First-principles data

nickel(301) surface (Fm-3m, #225), unreconstructed, vicinal to (100); r2SCAN+rVV10 on rescaled PBEsol geometries (remark: not checked against measurements); surface energy σ 3.02 J m-2; vs observed: Ni (Fm-3m): mean surface energy = 1.73 J/m²
amorphous indium gallium oxide with an atomic In:Ga ratio of 3:1, In atom (bonded to 5 O; 3.52 Å from the defect) at interstitial H (charge -1; as H on metal; nearest metals In at 1.8 Å, In at 2.1 Å, In at 2.3 Å, In at 2.8 Å and In at 3.5 Å); DFT (r2SCAN) (remark: such values missed their lab check, which had only other elements; a learned potential made the glass; usually not the lowest form at this charge); ¹¹⁵In nuclear quadrupole coupling constant (C_Q) 238 MHz; EFG tensor asymmetry 0.17
Th diffusion along the Σ9 (221)[1-10] symmetric tilt grain boundary in fcc Ir; RPBE (remark: the same calculation in r2SCAN missed its lab check); segregation energy relative to the most stable site in bulk Ir (negative = favourable) -3.10 eV
β-silicon nitride, defect pair of a Si antisite on the N site and Si-site Ti, charge 0, spin 1/2, on the N site with 3 Si at a mean 1.73 Å, about Cs symmetry, nucleus: Si with 4 N at 1.72 to 1.73 Å, 3.53 Å from the atom with the most spin, mean of 2 alike; DD-PBE0 on HSE06 geometries (remark: the isotropic part lacks core polarization); isotropic hyperfine constant a(²⁹Si) -13.2 MHz; ²⁹Si anisotropic HFCC A_aniso (A∥ = A_iso + 2A_aniso) -0.64 MHz
substrate-free Hf0.5Zr0.5O2 film 6 cation layers thick, cut parallel to the (001) plane of the monoclinic P21/c crystal, Hf and Zr in alternate planes, 2×1 cell, bare, doped with 1 Ti for Hf per 53 Å² cell, dopants in the middle layers; r2SCAN+rVV10 (remark: not checked against measurements; its sign can depend on which middle layer the dopants took); ΔE_vac(doped) − ΔE_vac(undoped), both taken as the originally higher-E_vac face minus the originally lower one 0.07 eV
first transition state in the aqueous cleavage of the B-O bond of B(OH)2-OSi(OH)3 (a cluster model of borosilicate glass) by HF2⁻, 4 further explicit waters, etchant at 1 mol/L, associative path; at this point: B-F forms and H transfer; ωB97M-V/SMD//B3LYP-D4; Wiberg index of the scissile B–O bond to the leaving group 0.88; intrinsic atomic orbital (IAO) charge on the B center 0.92 e; IAO-derived partial atomic charge on the O being displaced -0.89 e; Wiberg bond index (WBI) for the incipient B–F bond 0.28
α phase of the clean GaAs(001)-c(4×4) surface, reaction Sb(CH3)3(g) → Sb(CH3)2* + CH3* (dissociative adsorption; Sb(CH3)2 goes to the Ga atom and CH3 to the As atom) at the two atoms of one dimer (bare Ga and bare As), the dimer is the middle one of its block, 1.28 nm² cell; HSE06-D3(BJ)//r2SCAN+rVV10 (remark: not checked against measurements); adsorption energy prior to reaction, negative for binding -1.47 eV; product energy referenced to the separated reactants -1.43 eV
amorphous In-Ga-Zn-O (In:Ga:Zn = 10:1:1), Zn atom (bonded to 4 O; to 5 O without the defect; 3.49 Å from the defect) at interstitial H (charge -1; as a hydroxyl; nearest metals In at 2.6 Å, In at 2.6 Å, In at 2.7 Å, In at 2.8 Å and In at 3.1 Å); DFT (r2SCAN) (remark: such values missed their lab check; a learned potential made the glass; it may ionize in a larger cell; metals trap two of the electrons, and in HSE06 such forms are almost never as stable as charge +1); ⁶⁷Zn quadrupolar coupling constant C_Q -23.6 MHz; EFG tensor asymmetry 0.43
B diffusion along the Σ9 (221)[1-10] symmetric tilt grain boundary in bcc Mo; DFT (r2SCAN) (remark: this method missed its lab check); segregation energy relative to the most stable site in bulk Mo (negative = favourable) -2.94 eV
α-quartz silicon dioxide (P3221, #154), defect pair of O-site N and a H interstitial defect, net spin 1 μB at charge +1 and 0 μB at charge 0; DFT (r2SCAN) (remark: from an extrapolated curve; such values missed their lab check); lattice relaxation energy in charge state +1, starting from the relaxed structure of charge state 0 1.03 eV; SHR in charge state +1, from the geometry of charge state 0 19
the reaction Al(CH3CH(CH2)CH3)2* + CuCl* → Al(CH3CH(CH2)CH3)2Cl* + Cu* on Al/Cu-terminated θ-CuAl2(101); rev-vdW-DF2 (remark: the saddle is only one stage's, and another may be higher; DFT didn't follow the whole path); copper-chlorine distance in the activated complex (bond being broken) 2.92 Å; Al–Cl distance in the transition state, forming bond 2.54 Å; magnitude of the TS imaginary frequency with the slab atoms held fixed 26 cm^-1; q_ads(TS), net Bader charge -1.15 e; ZPE difference between transition state and initial state 0.01 eV
amorphous In-Ga oxide (In:Ga = 1:5), Ga atom (bonded to 4 O; 3.61 Å from the defect) at an O vacancy (charge +2; the missing O was bonded to 1 In and 2 Ga; nearest metals Ga at 2.1 Å, Ga at 2.4 Å, In at 2.5 Å, Ga at 3.6 Å and Ga at 3.6 Å); DFT (r2SCAN) (remark: not checked against measurements; a learned potential made the glass; includes a lasting rearrangement of the glass; without the cell's charged background, about 0.2 eV higher per unit of positive charge; with the core hole its sign may differ); initial-state Ga 1s binding energy relative to the average for gallium in the defect-free film -0.09 eV; initial-state chemical shift of the Ga 1s XPS binding energy from the same atom's defect-free value 0.08 eV
monoclinic hafnia, defect pair of O-site N and Hf-site Sr, charge +2, spin 1/2, on the O site with 3 Hf at a mean 2.08 Å, about C1 symmetry, nucleus: Hf with 7 O at 2.03 to 2.36 Å, 3.24 Å from the atom with the most spin; PBEsol on HSE06 geometries; site spin magnetisation (Voronoi-cell integration) 0.013 electrons
non-crystalline Al2O3 carrying 7.2 OH per nm² of surface, C atom (in C2H6Al; bonded to 3 H and Al; one of 2 alike) of the adsorbed product of the step O-H* + AlMe3 → O-AlMe2* + CH4, coverage 0.90 per nm²; HSE06 ΔSCF on r2SCAN+rVV10 geometries (remark: not checked against measurements; one small patch, and a learned potential made the glass; the surface is metastable, as it has a lower form; the product may have lower forms); C 1s binding energy shift relative to C bonded to 3 H and Al in gas-phase trimethylaluminum -0.78 eV
Y,Cl-codoped monoclinic Hf0.5Zr0.5O2 (P21/c) with Y on 6.25% of cation sites and Cl on 3.12% of anion sites, stress-free, one quasi-random Hf15Zr15Y2O62Cl2 cell; r2SCAN+rVV10; one third of the trace of the static dielectric tensor at fixed strain 18.9; lowest eigenvalue of the clamped static dielectric tensor 16.0; intermediate principal static dielectric constant at constant strain 19.9; largest principal static relative permittivity ε^S 20.8
Cl diffusion along the coincidence interface of Rh(111) with Si-terminated 3C-SiC(111), matched at 4:3 surface cells, rotated by 30°, SiC strained by 0.7% and 0.7%; RPBE (remark: the same calculation in r2SCAN missed its lab check; an idealized interface; may depend on the cell's width); activation energy for migration of the Cl interstitial or interstitialcy along [-101] 1.26 eV; activation energy for migration of the Cl interstitial or interstitialcy along [1-21] 1.26 eV